{"compound": "monoclinic ordered AgTe0.5S1.5", "space_group": "Cc", "method": "TPSS", "electron effective mass m* [m₀]": 0.48}
{"compound": "rhombohedral GaIrFe6", "space_group": "R-3m", "system": "neutral vacancy on the Fe sublattice (next to 4 Fe, 3 Ga and 1 Ir), supercell of 32 atoms", "method": "r2SCAN+rVV10", "density of states within about 0.4 eV of the Fermi energy [states/eV per atom]": 0.487, "near-E_F spin polarization [%]": -24.22, "total spin moment m_s of the cell [μB]": 66.04, "largest local magnetic moment (spin contribution) [μB]": 3.011}
{"compound": "cubic Zr3MgN", "space_group": "Pm-3m", "system": "Bi substitutional on Zr, on 1 of 24 sublattice sites", "method": "vdW-DF2", "density of states within about 0.4 eV of the Fermi energy [states/eV per atom]": 0.662}
{"compound": "trigonal V5Ba5O14", "space_group": "P-3m1", "method": "r²SCAN", "largest local magnetic moment (spin contribution) [μB]": 1.770}
{"compound": "tetragonal TcRb2CsO4", "space_group": "I-42m", "method": "SG4", "remark": "doubtful", "directionally averaged hole effective mass (harmonic mean) [m₀]": 4.260}
{"compound": "tetragonal Pt2ZrSi2(100) surface", "space_group": "P4/nmm", "system": "t_film = 3.9 Å", "method": "r²SCAN", "remark": "doubtful", "density of states within about 0.2 eV of the Fermi energy [states/eV per atom]": 0.650}
{"compound": "orthorhombic caesium tetrachloroferrate(III)", "space_group": "Pnma", "system": "neutral vacancy on the Fe sublattice, pure-element reservoirs, 24-atom supercell", "method": "r²SCAN", "formation energy [eV]": 5.58}
{"compound": "tetragonal InBaP", "space_group": "P4/nmm", "method": "r²SCAN", "enthalpy of formation [eV/atom]": -0.86}
{"compound": "chalcopyrite CdSiAs2", "space_group": "I-42d", "system": "Hg substituting for Cd, 1 in 10", "method": "GGA-PBEsol", "substitution energy [eV]": 0.39}
{"compound": "VMo2TaS8", "space_group": "Pmm2", "system": "neutral Mo vacancy (site 2 of 2), 24-atom cell", "method": "HSE06+D3(BJ)", "remark": "doubtful: the cell, or its vacuum, may be too small for this result", "density of states within about 0.4 eV of the Fermi energy [states/eV per atom]": 0.224}
{"compound": "triclinic AlGa6As4Sb3", "space_group": "P1", "system": "neutral native Al interstitial, pure-element reservoirs, 28-atom supercell", "method": "vdW-DF3-opt2", "remark": "doubtful: it includes the strain energy of another functional's geometry", "formation energy [eV]": 2.38}
{"compound": "Y2NiIn", "space_group": "P4/mmm", "method": "GGA-PBEsol", "volume [Å³/atom]": 22.1}
{"compound": "tetragonal Rh2Ti2Y", "space_group": "I4/mmm", "system": "neutral H interstitial, supercell of 25 atoms", "method": "GGA-PBEsol", "density of states within about 0.4 eV of the Fermi energy [states/eV per atom]": 0.860}
{"compound": "2Ha-tantalum(IV) selenide", "system": "La substitutional on Ta, on 1 of 8 sublattice sites", "method": "r²SCAN", "remark": "doubtful: the cells may differ in a second way, such as a distortion that only some of them made, so their differences needn't come from the stated change", "density of states within about 0.4 eV of the Fermi energy [states/eV per atom]": 0.449}
{"compound": "SrBi2O4", "space_group": "R-3m", "system": "sheet, 2 layers", "method": "rVV10", "electron effective mass m* [m₀]": 1.84}
{"compound": "monoclinic Sn2CuMnS6", "space_group": "Pm", "method": "vdW-DF", "remark": "doubtful: it includes the strain energy of another functional's geometry", "excess enthalpy over a mechanical mixture of P21/m CuSnS3 and P21/m MnSnS3 [meV/atom]": -14.14}